Relaxed structures from a DFT study of N on S's site at the Zn core of the 30° Shockley partial in ZnS (F-43m)

They can include metastable forms and reference structures, such as a clean host or a free molecule. Learned potentials proposed many of the starting structures, and made any amorphous part.

The defect in the dipole's cell (NS287Zn288, charge +1), relaxed in r2SCAN:
576
Lattice="20.4859 -18.6917 0.9476 19.2474 18.6917 -1.1336 0 0 15.2456" pbc="T T T"
Zn 12.667 9.693 -0.465
Zn 25.903 9.736 -0.531
S 12.689 12.045 -0.463
S 25.891 12.059 -0.491
S 21.553 5.831 -0.367
Zn 17.108 6.577 -0.366
Zn 23.744 6.622 -0.422
S 17.095 8.917 -0.402
S 23.71 8.949 -0.447
Zn 19.299 9.704 -0.398
S 19.312 12.042 -0.38
Zn 14.907 12.808 -0.391
Zn 21.514 12.835 -0.409
Zn 21.633 3.503 -0.278
S 21.555 15.171 -0.345
Zn 17.172 15.939 -0.303
Zn 28.289 3.55 -0.237
S 24.047 -0.391 -0.069
Zn 19.63 0.389 -0.088
Zn 26.191 0.458 -0.077
Zn 13.018 0.358 0.034
S 22.018 -3.497 0.099
Zn 17.58 -2.735 0.108
Zn 24.216 -2.722 0.117
S 15.399 -3.528 0.194
S 28.745 -3.43 0.21
Zn 15.451 -5.857 0.265
Zn 28.737 -5.803 0.302
S 13.268 -6.662 0.377
Zn 11.03 -2.837 0.472
Zn 30.964 -2.692 0.543
Zn 8.844 -5.88 0.553
S 8.832 -3.56 0.629
S 35.439 -3.54 0.626
Zn 4.508 -2.718 0.734
S 11.024 -0.557 0.765
S 4.614 -0.379 0.83
S 37.771 -0.412 0.758
S 31.086 -0.327 0.814
Zn 8.946 0.412 0.817
Zn 35.593 0.385 0.804
Zn 2.431 0.409 0.899
S 35.734 2.711 0.987
S 9.291 2.713 1.149
Zn 4.82 3.526 1.069
Zn 31.099 3.518 1.165
S 31.416 5.846 1.19
Zn 7.107 6.621 1.22
Zn 29.254 1.006 1.311
N 29.254 2.891 1.324
Zn 11.559 3.398 1.431
S 11.554 5.764 1.4
Zn 27.045 6.662 1.352
S 13.773 8.906 1.447
S 27.008 8.977 1.365
Zn 24.802 12.845 1.425
S 18.239 5.821 1.546
S 24.857 5.851 1.475
Zn 13.766 6.556 1.488
Zn 20.438 6.603 1.537
S 20.409 8.936 1.507
Zn 15.984 9.686 1.5
Zn 22.607 9.725 1.465
S 16.006 12.03 1.514
S 22.606 12.057 1.49
Zn 18.215 12.817 1.53
S 16.122 2.704 1.601
S 22.745 2.721 1.637
Zn 18.318 3.491 1.63
Zn 24.918 3.523 1.561
S 18.264 15.156 1.594
Zn 20.472 15.959 1.572
S 20.734 -0.397 1.837
S 27.419 -0.307 1.824
Zn 16.381 0.384 1.84
Zn 22.909 0.4 1.814
S 14.235 -0.43 1.915
S 23.086 -15.948 2.013
S 18.691 -3.509 2.023
S 25.386 -3.455 2.036
Zn 20.882 -2.727 1.991
Zn 18.687 -15.179 2.059
S 18.76 -12.847 2.131
S 25.373 -12.827 2.099
Zn 20.962 -12.054 2.097
S 20.991 -9.717 2.122
Zn 23.194 -8.932 2.12
S 23.198 -6.589 2.091
Zn 18.749 -5.842 2.102
Zn 25.403 -5.808 2.122
Zn 14.303 -2.757 2.109
Zn 27.595 -2.665 2.075
Zn 14.362 -12.081 2.22
S 27.62 -9.72 2.176
Zn 16.572 -8.959 2.178
S 16.555 -6.627 2.17
S 29.849 -6.599 2.223
S 14.378 -9.75 2.265
Zn 29.835 -8.962 2.271
Zn 12.171 -5.949 2.307
S 12.168 -3.649 2.314
Zn 9.964 -8.966 2.394
S 9.952 -6.649 2.441
Zn 32.07 -5.855 2.379
S 32.101 -3.497 2.435
Zn 34.34 -2.755 2.531
Zn 7.769 -2.724 2.547
S 5.575 -3.517 2.628
S 7.812 -0.389 2.678
S 34.46 -0.413 2.693
Zn 32.313 0.441 2.715
Zn 38.883 0.391 2.667
S 1.337 -0.392 2.804
Zn 5.664 0.425 2.764
Zn 28.311 3.525 2.916
Zn 34.626 3.511 2.881
S 32.419 2.746 2.972
S 5.92 2.751 2.98
Zn 8.165 3.493 3.048
S 8.211 5.836 3.134
Zn 30.331 6.657 3.088
S 28.156 5.854 3.219
S 10.453 8.926 3.243
Zn 10.441 6.567 3.287
Zn 12.667 9.693 3.344
Zn 25.904 9.738 3.281
S 12.687 12.046 3.342
S 25.892 12.061 3.32
S 12.763 2.67 3.383
S 26.094 2.772 3.435
S 14.906 5.805 3.406
S 21.552 5.832 3.445
Zn 17.114 6.583 3.446
Zn 23.743 6.624 3.377
S 17.097 8.921 3.41
S 23.71 8.951 3.366
Zn 19.301 9.706 3.414
S 19.312 12.043 3.433
Zn 14.906 12.807 3.418
Zn 21.513 12.836 3.404
Zn 14.969 3.469 3.481
Zn 21.628 3.504 3.532
S 21.554 15.171 3.469
Zn 17.172 15.941 3.505
S 19.442 2.714 3.553
S 24.042 -0.388 3.731
Zn 19.626 0.39 3.735
Zn 26.175 0.473 3.655
S 11.013 -0.568 3.828
S 17.449 -0.402 3.777
Zn 13.097 0.375 3.772
Zn 21.986 -15.169 3.925
S 22.019 -3.495 3.905
Zn 17.582 -2.731 3.926
Zn 24.217 -2.72 3.919
S 19.778 -15.966 3.955
S 22.061 -12.832 3.997
Zn 17.664 -12.066 4.041
Zn 24.27 -12.05 4.006
S 24.303 -9.707 4.027
Zn 19.88 -8.947 4.028
S 19.869 -6.612 4.006
S 26.527 -6.58 4.037
Zn 22.067 -5.833 3.989
S 15.4 -3.523 4.024
S 28.754 -3.43 4.021
S 15.467 -12.856 4.11
S 17.682 -9.733 4.075
Zn 26.513 -8.933 4.073
Zn 15.45 -5.853 4.082
Zn 28.738 -5.805 4.109
Zn 13.284 -8.979 4.185
S 13.268 -6.659 4.22
Zn 11.039 -2.835 4.191
S 11.077 -9.719 4.288
Zn 8.845 -5.875 4.357
S 8.84 -3.554 4.423
S 35.438 -3.54 4.432
Zn 30.992 -2.759 4.351
Zn 4.507 -2.721 4.551
S 31.188 -0.401 4.63
S 37.769 -0.41 4.562
Zn 9.032 0.393 4.556
Zn 35.59 0.387 4.604
S 4.606 -0.383 4.672
Zn 2.426 0.409 4.726
S 35.72 2.716 4.779
Zn 4.815 3.526 4.888
Zn 31.444 3.579 4.916
S 9.313 2.696 4.955
S 31.439 5.888 4.991
Zn 7.103 6.625 5.032
Zn 29.256 0.639 5.102
S 29.231 2.874 5.074
Zn 27.049 6.633 5.122
Zn 11.571 3.399 5.236
S 11.556 5.764 5.211
S 27.018 8.959 5.167
Zn 24.808 12.851 5.237
Zn 24.941 3.532 5.318
S 24.86 5.852 5.279
Zn 13.768 6.556 5.3
Zn 20.435 6.602 5.348
S 13.772 8.907 5.258
S 20.409 8.936 5.319
Zn 15.983 9.686 5.312
Zn 22.606 9.726 5.276
S 16.003 12.03 5.325
S 22.61 12.059 5.302
Zn 18.212 12.816 5.342
S 16.109 2.701 5.415
S 22.764 2.725 5.437
Zn 18.31 3.484 5.444
S 18.236 5.817 5.359
S 18.259 15.155 5.405
Zn 20.466 15.956 5.383
S 20.749 -0.397 5.646
S 27.325 -0.379 5.624
Zn 22.92 0.404 5.618
S 14.122 -0.415 5.745
Zn 16.308 0.377 5.66
S 23.082 -15.948 5.828
S 18.701 -3.51 5.833
S 25.361 -3.482 5.846
Zn 20.89 -2.728 5.801
Zn 18.681 -15.18 5.862
S 18.757 -12.847 5.939
S 25.37 -12.827 5.914
Zn 20.96 -12.057 5.906
S 20.986 -9.72 5.933
Zn 23.19 -8.94 5.93
S 23.188 -6.598 5.902
Zn 18.757 -5.842 5.912
Zn 25.393 -5.83 5.933
Zn 14.279 -2.744 5.92
Zn 27.572 -2.73 5.889
Zn 14.395 -12.061 6.027
S 27.618 -9.718 5.987
Zn 16.587 -8.954 5.987
S 16.566 -6.626 5.98
S 29.849 -6.603 6.033
S 14.395 -9.743 6.075
Zn 29.834 -8.965 6.082
Zn 12.146 -5.87 6.12
S 12.102 -3.539 6.13
Zn 9.967 -8.957 6.201
Zn 32.074 -5.874 6.196
S 9.949 -6.636 6.252
S 32.114 -3.52 6.26
Zn 34.35 -2.765 6.345
S 5.593 -3.509 6.44
Zn 7.8 -2.733 6.357
S 7.935 -0.392 6.468
S 34.487 -0.421 6.51
Zn 32.35 0.43 6.548
Zn 38.872 0.392 6.477
S 1.321 -0.395 6.617
Zn 5.745 0.409 6.564
Zn 34.681 3.516 6.709
S 5.935 2.741 6.787
S 32.472 2.737 6.817
Zn 8.174 3.492 6.848
S 8.213 5.835 6.94
Zn 30.348 6.66 6.908
Zn 28.137 3.616 7.016
S 28.144 5.91 7.048
Zn 10.442 6.566 7.097
S 10.453 8.925 7.055
Zn 25.908 9.727 7.082
S 25.893 12.052 7.13
S 12.741 2.651 7.202
S 14.9 5.795 7.219
Zn 23.745 6.62 7.187
S 17.094 8.918 7.222
S 23.712 8.947 7.175
Zn 12.667 9.688 7.158
Zn 19.299 9.704 7.226
S 12.689 12.039 7.16
S 19.311 12.042 7.244
Zn 14.907 12.804 7.232
Zn 21.513 12.835 7.215
S 26.014 2.744 7.264
Zn 14.954 3.454 7.299
Zn 21.637 3.503 7.334
S 21.556 5.83 7.254
Zn 17.109 6.578 7.257
S 21.554 15.171 7.278
Zn 17.175 15.938 7.32
S 19.45 2.714 7.359
S 24.028 -0.399 7.547
Zn 19.63 0.389 7.532
Zn 26.165 0.442 7.499
S 17.455 -0.405 7.558
Zn 21.98 -15.169 7.736
S 22.011 -3.5 7.72
Zn 17.58 -2.734 7.729
Zn 24.208 -2.733 7.734
Zn 13.019 0.358 7.656
S 19.77 -15.965 7.762
S 22.058 -12.832 7.808
Zn 24.267 -12.05 7.819
S 24.301 -9.708 7.839
Zn 19.882 -8.948 7.841
S 19.866 -6.612 7.821
S 26.525 -6.585 7.85
Zn 22.065 -5.838 7.802
S 15.398 -3.526 7.816
S 28.752 -3.44 7.835
S 15.474 -12.852 7.926
Zn 17.673 -12.062 7.855
S 17.684 -9.731 7.89
Zn 26.512 -8.938 7.886
Zn 15.452 -5.855 7.886
Zn 28.738 -5.817 7.923
Zn 13.286 -8.976 7.982
S 13.268 -6.658 7.998
S 11.078 -9.718 8.096
Zn 11.03 -2.838 8.094
Zn 8.844 -5.881 8.175
Zn 30.991 -2.767 8.163
S 8.832 -3.561 8.252
S 35.441 -3.544 8.25
Zn 4.507 -2.719 8.358
S 11.024 -0.558 8.388
S 31.185 -0.399 8.439
S 37.778 -0.413 8.38
Zn 8.946 0.411 8.44
Zn 35.603 0.383 8.428
S 4.612 -0.379 8.453
Zn 2.429 0.408 8.521
S 35.74 2.711 8.609
Zn 4.817 3.524 8.692
Zn 31.457 3.595 8.743
S 9.291 2.713 8.773
S 31.442 5.895 8.808
Zn 7.105 6.618 8.843
Zn 29.258 0.634 8.936
S 29.242 2.877 8.96
S 11.553 5.763 9.023
Zn 27.031 6.658 8.971
S 27.01 8.972 8.987
Zn 24.804 12.84 9.047
Zn 11.558 3.397 9.055
S 24.854 5.849 9.097
Zn 13.765 6.555 9.112
S 13.771 8.906 9.073
S 20.411 8.934 9.13
Zn 15.982 9.685 9.124
Zn 22.609 9.722 9.087
S 16.004 12.03 9.139
S 22.607 12.054 9.113
S 16.126 2.705 9.224
Zn 24.906 3.531 9.173
S 18.241 5.821 9.169
Zn 20.441 6.601 9.16
Zn 18.213 12.817 9.154
S 18.263 15.156 9.22
Zn 20.471 15.959 9.196
S 22.742 2.717 9.257
Zn 18.324 3.49 9.254
S 27.325 -0.382 9.443
Zn 22.904 0.395 9.437
S 14.236 -0.429 9.538
S 20.73 -0.399 9.46
Zn 16.382 0.384 9.464
S 23.081 -15.949 9.636
S 18.689 -3.507 9.645
Zn 20.88 -2.729 9.614
Zn 18.696 -15.179 9.682
S 25.37 -12.829 9.722
Zn 20.963 -12.057 9.72
S 20.988 -9.72 9.745
Zn 23.191 -8.942 9.743
S 23.188 -6.6 9.714
Zn 18.751 -5.84 9.724
Zn 25.393 -5.833 9.745
S 25.36 -3.484 9.658
Zn 14.304 -2.756 9.732
Zn 27.571 -2.74 9.705
S 18.761 -12.847 9.753
Zn 14.402 -12.048 9.842
S 27.618 -9.724 9.799
Zn 16.583 -8.949 9.8
S 16.557 -6.619 9.793
S 29.848 -6.606 9.848
S 14.387 -9.729 9.888
Zn 29.834 -8.968 9.895
Zn 12.171 -5.948 9.93
S 12.168 -3.648 9.936
Zn 9.966 -8.966 10.016
Zn 32.073 -5.874 10.01
S 9.953 -6.65 10.064
S 32.11 -3.519 10.074
Zn 34.348 -2.766 10.16
Zn 7.769 -2.725 10.17
S 5.575 -3.521 10.251
S 7.811 -0.39 10.301
S 34.484 -0.422 10.323
Zn 38.884 0.391 10.294
S 1.337 -0.392 10.428
Zn 5.664 0.424 10.387
Zn 32.348 0.431 10.375
Zn 34.681 3.515 10.53
S 32.471 2.739 10.636
S 5.919 2.751 10.602
Zn 8.164 3.492 10.67
Zn 30.349 6.659 10.738
S 8.21 5.836 10.758
Zn 28.139 3.619 10.929
S 28.143 5.912 10.873
Zn 10.44 6.566 10.91
S 10.452 8.926 10.868
Zn 25.907 9.731 10.91
S 25.894 12.056 10.943
S 12.764 2.67 11.005
S 14.907 5.805 11.029
Zn 23.745 6.62 11.012
S 17.097 8.921 11.033
S 23.713 8.947 10.989
Zn 12.666 9.692 10.971
Zn 19.301 9.705 11.036
S 12.687 12.044 10.977
Zn 14.906 12.806 11.045
Zn 21.514 12.835 11.026
S 26.013 2.742 11.09
Zn 14.97 3.468 11.103
S 21.556 5.828 11.069
Zn 17.115 6.583 11.068
S 19.312 12.042 11.055
S 21.554 15.17 11.092
Zn 17.171 15.94 11.132
S 19.45 2.714 11.178
Zn 21.638 3.501 11.165
Zn 26.165 0.44 11.331
S 11.013 -0.568 11.45
S 17.451 -0.401 11.401
S 24.027 -0.4 11.357
Zn 13.098 0.375 11.395
Zn 19.628 0.389 11.362
S 22.009 -3.501 11.529
Zn 24.206 -2.734 11.547
S 19.775 -15.966 11.584
Zn 21.985 -15.17 11.55
S 22.059 -12.834 11.621
Zn 24.269 -12.053 11.63
S 19.866 -6.613 11.629
Zn 22.064 -5.838 11.613
S 15.4 -3.521 11.648
S 28.751 -3.44 11.648
Zn 17.583 -2.73 11.551
S 15.474 -12.852 11.736
Zn 17.673 -12.062 11.667
S 17.683 -9.731 11.698
S 24.302 -9.71 11.651
Zn 19.882 -8.948 11.652
Zn 26.512 -8.938 11.698
S 26.524 -6.586 11.662
Zn 15.451 -5.851 11.707
Zn 28.737 -5.815 11.737
Zn 13.286 -8.973 11.813
S 13.268 -6.655 11.844
Zn 11.039 -2.836 11.814
S 11.078 -9.718 11.911
Zn 8.846 -5.877 11.981
S 8.84 -3.555 12.046
Zn 30.99 -2.757 11.979
S 35.437 -3.542 12.065
Zn 4.507 -2.722 12.172
S 37.771 -0.41 12.19
Zn 9.032 0.393 12.178
Zn 35.593 0.388 12.246
S 4.606 -0.384 12.294
S 31.181 -0.396 12.253
Zn 2.426 0.408 12.35
S 35.723 2.715 12.437
Zn 4.815 3.526 12.511
S 9.313 2.696 12.577
Zn 31.448 3.576 12.581
S 31.439 5.886 12.627
Zn 7.103 6.625 12.656
Zn 29.261 0.645 12.775
S 29.239 2.88 12.843
S 11.556 5.764 12.834
Zn 27.044 6.641 12.815
S 27.016 8.964 12.805
Zn 11.571 3.399 12.858
S 24.858 5.849 12.914
Zn 13.768 6.555 12.923
S 13.773 8.906 12.883
S 20.409 8.934 12.941
Zn 15.983 9.686 12.936
Zn 22.607 9.725 12.899
S 16.005 12.029 12.95
S 22.61 12.058 12.924
Zn 24.808 12.85 12.859
S 16.11 2.7 13.038
Zn 24.945 3.53 13.026
S 18.237 5.816 12.981
Zn 20.436 6.601 12.972
Zn 18.213 12.816 12.965
S 18.26 15.155 13.029
Zn 20.467 15.956 13.006
S 22.766 2.723 13.078
Zn 18.311 3.483 13.067
S 20.752 -0.398 13.273
S 27.322 -0.379 13.258
Zn 16.309 0.377 13.284
Zn 22.924 0.401 13.257
Zn 20.89 -2.728 13.428
S 14.123 -0.415 13.368
S 23.083 -15.949 13.452
Zn 18.682 -15.18 13.498
S 25.37 -12.827 13.538
Zn 20.96 -12.057 13.532
S 23.187 -6.599 13.525
Zn 18.757 -5.842 13.536
S 18.701 -3.51 13.457
S 25.357 -3.483 13.469
Zn 14.279 -2.744 13.544
Zn 27.566 -2.73 13.515
S 18.757 -12.847 13.567
S 20.986 -9.72 13.557
S 27.618 -9.718 13.612
Zn 16.587 -8.954 13.612
Zn 23.189 -8.941 13.554
S 16.566 -6.626 13.604
Zn 25.391 -5.831 13.557
Zn 14.396 -12.062 13.658
S 14.395 -9.744 13.699
Zn 29.835 -8.963 13.707
S 29.848 -6.6 13.661
Zn 12.146 -5.87 13.746
Zn 9.968 -8.957 13.831
Zn 32.069 -5.858 13.825
S 12.102 -3.539 13.754
S 9.95 -6.636 13.876
S 32.1 -3.502 13.897
Zn 34.338 -2.757 13.972
Zn 7.8 -2.733 13.979
S 5.594 -3.509 14.062
S 7.936 -0.392 14.09
S 34.468 -0.415 14.136
Zn 38.873 0.392 14.105
S 1.322 -0.396 14.241
Zn 5.746 0.409 14.186
Zn 32.331 0.454 14.215
S 5.936 2.742 14.41
Zn 34.626 3.509 14.358
S 32.422 2.751 14.499
Zn 8.175 3.493 14.471
S 8.214 5.836 14.564
Zn 30.332 6.653 14.56
S 28.149 5.867 14.699
Zn 10.443 6.568 14.72
S 10.454 8.927 14.678
S 12.74 2.651 14.824
S 14.9 5.794 14.841
S 26.07 2.757 14.926
Zn 14.954 3.454 14.92
S 19.446 2.713 14.985
S 17.455 -0.406 15.182
S 19.776 -15.966 15.392
Zn 21.983 -15.167 15.361
S 22.059 -12.831 15.433
Zn 24.268 -12.047 15.443
S 19.868 -6.612 15.444
Zn 22.067 -5.834 15.427
Zn 17.664 -12.066 15.481
S 17.682 -9.733 15.514
S 24.303 -9.705 15.463
Zn 19.88 -8.948 15.466
Zn 26.513 -8.932 15.511
S 26.526 -6.579 15.473
S 15.467 -12.856 15.553
Zn 13.283 -8.982 15.61
S 11.077 -9.722 15.72
